Calculated properties

crystal	symmetry	system	method	remark	result
hafnium zirconate	Pc	germanium dopant on a hafnium site, net spin 1 μB at charge +1 and 0 μB at charge 0	HISS	the host itself traps this carrier about as well; this method missed its lab check	transition level above valence band (+1/0) 1.19 eV; transition level below conduction band (+1/0) 5.31 eV
CdI2-type hafnium(IV) sulfide	-	vanadium dopant on a hafnium site	DD-RSH-CAM	less sure for a partly filled d or f shell; a charge may not be stable; this method missed its lab check	transition level above valence band (-1/-2) 1.89 eV; transition level below conduction band (-1/-2) 0.18 eV
rhombohedral YOF	R-3m	interstitial Pt	DD-RSH-CAM	a lower state may be missing; spin-orbit coupling matters here, and is left out; less sure for a partly filled d or f shell; the host's gap may be too wide; this method missed its lab check	transition level above valence band (+4/+2) 2.86 eV; transition level below conduction band (+4/+2) 5.67 eV; transition level above valence band (+2/0) 4.31 eV; transition level below conduction band (+2/0) 4.21 eV
InAlP₂	P4̄m2	cobalt interstitial	hybrid DFT (HSE06)	a lower state may be missing; less sure for a partly filled d or f shell; this method missed its lab check	transition level above valence band (+2/+1) 0.34 eV; transition level below conduction band (+2/+1) 1.92 eV; transition level above valence band (+1/0) 1.90 eV; transition level below conduction band (+1/0) 0.37 eV
zinc blende ZnS	F4̄3m	titanium interstitial	G₀W₀@r2SCAN + r2SCAN relaxation energies	a lower state may be missing; less sure for a partly filled d or f shell; an unsure finite-size correction; the host's gap may be too narrow; not converged with the cell's size; not checked against measurements	transition level above valence band (+4/+3) 0.61 eV
cubic diamond (carbon)	-	substitutional magnesium, net spin 1 μB at charge -1 and 0 μB at charge -2	hybrid DFT (HSE06)	-	transition level above valence band (-1/-2) 2.93 eV; transition level below conduction band (-1/-2) 2.37 eV
Mg on S's site in free-standing monolayer 2H-WS2	-	-	r2SCAN+rVV10 + SOC	such values missed their lab check	transition level above valence band (+2/+1) -0.77 eV; transition level below conduction band (+2/+1) 2.48 eV; transition level relative to the vacuum level (+2/+1) -6.49 eV; transition level above valence band (+1/0) 0.34 eV; transition level below conduction band (+1/0) 1.38 eV; transition level relative to the vacuum level (+1/0) -5.39 eV
wurtzite zinc monoxide	-	iridium dopant on a zinc site, net spin 2 μB at charge +1 and 3 μB at charge 0	HISS	this method missed its lab check	transition level above valence band (+1/0) 2.75 eV; transition level below conduction band (+1/0) 0.71 eV
alpha-tin(II) oxide	-	silver interstitial	DD-RSH-CAM + a hydrogenic model with r2SCAN's band mass	an unsure finite-size correction; a lower state may be missing; less sure for a partly filled d or f shell; the host's gap may be too wide; this method missed its lab check	transition level above valence band (+1/0) 0.55 eV
YAl₃N₄	Cm	potassium dopant on an yttrium site, an ordered alloy	hybrid DFT (HSE06)	a charge may not be stable; the host's gap may be too narrow	transition level above valence band (+1/0) 1.29 eV; transition level below conduction band (+1/0) 2.44 eV; transition level above valence band (0/-1) 1.39 eV; transition level below conduction band (0/-1) 2.34 eV
4H-SiC	P63mc	B on Si's site next to S on C's site, in its lowest form at each charge	DD-r2SCAN	its two charges lie on unlike sites or axes; not checked against measurements	transition level above valence band (+1/0) 3.10 eV; pressure coefficient of the transition level's height above the valence band (+1/0) 5 meV/GPa; pressure coefficient of the transition level's depth below the conduction band (+1/0) -2 meV/GPa
Bi3SbTe6	R-3m	interstitial Ta, an ordered alloy	r2SCAN+rVV10 with HSE06 band edges	a lower state may be missing; spin-orbit coupling matters here, and is left out; less sure for a partly filled d or f shell; a charge may not be stable; an unsure finite-size correction; this method missed its lab check	transition level above valence band (+5/+3) 0.18 eV; transition level below conduction band (+5/+3) 0.51 eV
GaAlSb2	P-4m2	interstitial N, an ordered alloy	hybrid DFT (HSE06)	a lower state may be missing; spin-orbit coupling matters here, and is left out; this method missed its lab check	transition level above valence band (0/-1) 0.57 eV; transition level below conduction band (0/-1) 0.52 eV
cubic yttrium sesquioxide	-	defect pair of an aluminum dopant on an yttrium site and a silicon dopant on an yttrium site, in its lowest form at each charge	DFT (r2SCAN)	its two charges lie on unlike sites or axes; not checked against measurements	transition level above valence band (+1/-1) 4.06 eV; pressure coefficient of the transition level's height above the valence band (+1/-1) 54 meV/GPa; pressure coefficient of the transition level's depth below the conduction band (+1/-1) -27 meV/GPa
rutile titanium(IV) oxide	P4₂/mnm	gold dopant on a titanium site, net spin 0 μB at charge -1 and 1 μB at charge -2	DD-r2SCAN	depends on the cell's size; a lower state was found	transition level above valence band (-1/-2) 2.30 eV; transition level below conduction band (-1/-2) 1.18 eV
C on Se's site beside a vacancy of Se across the layer in free-standing monolayer 2H-MoSe2	-	-	r2SCAN+rVV10 + SOC	such values missed their lab check	transition level above valence band (-1/-2) 2.06 eV; transition level below conduction band (-1/-2) -0.60 eV; transition level relative to the vacuum level (-1/-2) -3.42 eV
beta-Si3N4	P63/m	Li on Si's site	DD-RSH-CAM	the carriers may be the host's own; a charge may not be stable	transition level above valence band (+3/+1) 0.69 eV; transition level below conduction band (+3/+1) 6.19 eV; transition level above valence band (+1/0) 1.15 eV; transition level below conduction band (+1/0) 5.72 eV
diamond cubic elemental silicon	Fd3̄m	defect pair of substitutional antimony and substitutional selenium, in its lowest form at each charge	DFT (r2SCAN)	the pair may not be bound; one charge would lose its carrier to a band	transition level above valence band (+2/+1) -0.15 eV; pressure coefficient of the transition level's height above the valence band (+2/+1) -14 meV/GPa; pressure coefficient of the transition level's depth below the conduction band (+2/+1) -4 meV/GPa
wurtzite beryllium monoxide	-	rhenium dopant on a beryllium site	r2SCAN with HSE06 band edges	spin-orbit coupling matters here, and is left out; less sure for a partly filled d or f shell; a charge may not be stable; the host's gap may be too narrow	transition level above valence band (-1/-2) 7.80 eV; transition level below conduction band (-1/-2) 1.77 eV
AlSb	F-43m	interstitial Au	hybrid DFT (HSE06)	a lower state may be missing; spin-orbit coupling matters here, and is left out; less sure for a partly filled d or f shell; this method missed its lab check	transition level above valence band (+1/-1) 1.00 eV; transition level below conduction band (+1/-1) 0.75 eV
tetragonal SrTiO3	I4/mcm	Au on Ti's site, net spin 0 μB at charge -1 and 1 μB at charge -2	hybrid DFT (HSE06)	one charge is never the lowest (negative U); depends on the cell's size; may include a distortion of the host itself	transition level above valence band (-1/-2) 2.51 eV; transition level below conduction band (-1/-2) 0.84 eV
cubic scandium sesquioxide	-	defect pair of a zirconium dopant on a scandium site and a zirconium dopant on a scandium site, in its lowest form at each charge	DD-r2SCAN	not checked against measurements	transition level above valence band (0/-1) 6.14 eV; pressure coefficient of the transition level's height above the valence band (0/-1) 16 meV/GPa; pressure coefficient of the transition level's depth below the conduction band (0/-1) -8 meV/GPa
A-lanthanum sesquioxide	-	defect pair of a fluorine dopant on an oxygen site and a vacant oxygen site, in its lowest form at each charge	DFT (r2SCAN)	the spin is unsure; not checked against measurements	transition level above valence band (-1/-2) 4.14 eV; pressure coefficient of the transition level's height above the valence band (-1/-2) 17 meV/GPa; pressure coefficient of the transition level's depth below the conduction band (-1/-2) -15 meV/GPa
alpha-aluminum(III) oxide	-	defect pair of a hafnium dopant on an aluminum site and a vacant aluminum site, in its lowest form at each charge	DFT (r2SCAN)	not checked against measurements	transition level above valence band (-1/-2) 0.96 eV; pressure coefficient of the transition level's height above the valence band (-1/-2) 7 meV/GPa; pressure coefficient of the transition level's depth below the conduction band (-1/-2) 43 meV/GPa
monoclinic HfO2	P21/c	Si on Hf's site next to W on Hf's site, net spin 2 μB at charge -2 and 1 μB at charge -3, in a metastable form at charge -2	DFT (r2SCAN)	the pair isn't bound at some charges; one charge would lose its carrier to a band; this method missed its lab check	transition level above valence band (-2/-3) 4.62 eV; transition level below conduction band (-2/-3) -0.04 eV
monoclinic gallium sesquioxide	-	defect pair of a lithium dopant on a gallium site and a silicon dopant on a gallium site, in its lowest form at each charge	DFT (r2SCAN)	not checked against measurements	transition level above valence band (+1/0) 0.27 eV; pressure coefficient of the transition level's height above the valence band (+1/0) -4 meV/GPa; pressure coefficient of the transition level's depth below the conduction band (+1/0) 49 meV/GPa
cubic boron monoarsenide	F4̄3m	defect pair of a beryllium dopant on a boron site and a carbon dopant on an arsenic site, in its lowest form at each charge	hybrid DFT (HSE06)	the pair may not be bound; not checked against measurements	transition level above valence band (-1/-2) 0.50 eV; pressure coefficient of the transition level's height above the valence band (-1/-2) -1 meV/GPa; pressure coefficient of the transition level's depth below the conduction band (-1/-2) -5 meV/GPa
C-type dysprosium sesquioxide	-	titanium interstitial	r2SCAN with HSE06 band edges	a lower state may be missing; less sure for a partly filled d or f shell; an unsure finite-size correction; the host's gap may be too narrow	transition level above valence band (+4/+3) 2.59 eV; transition level below conduction band (+4/+3) 2.87 eV; transition level above valence band (+3/+2) 2.93 eV; transition level below conduction band (+3/+2) 2.52 eV
α-quartz SiO2	P3221	N on O's site next to interstitial Na, in its lowest form at each charge	DD-r2SCAN	not checked against measurements	transition level above valence band (+1/0) 4.42 eV; pressure coefficient of the transition level's height above the valence band (+1/0) 28 meV/GPa; pressure coefficient of the transition level's depth below the conduction band (+1/0) 101 meV/GPa
MgAl2O4 spinel	Fd-3m	Sb on Al's site	hybrid DFT (HSE06)	the host's gap may be too narrow	transition level above valence band (+2/0) 4.11 eV; transition level below conduction band (+2/0) 3.07 eV; transition level above valence band (0/-2) 6.10 eV; transition level below conduction band (0/-2) 1.08 eV
rhombohedral lanthanum aluminium oxide	R3̄c	defect pair of a hafnium dopant on an aluminum site and a strontium dopant on a lanthanum site, in its lowest form at each charge	HSEsol	not checked against measurements	transition level above valence band (+1/0) 0.06 eV
Si2N2O	Cmc21	Al on Si's site next to B on Si's site, in its lowest form at each charge	DFT (r2SCAN)	its two charges lie on unlike sites or axes; one charge would lose its carrier to a band; not checked against measurements	transition level above valence band (+1/0) -0.23 eV; pressure coefficient of the transition level's height above the valence band (+1/0) 15 meV/GPa; pressure coefficient of the transition level's depth below the conduction band (+1/0) 51 meV/GPa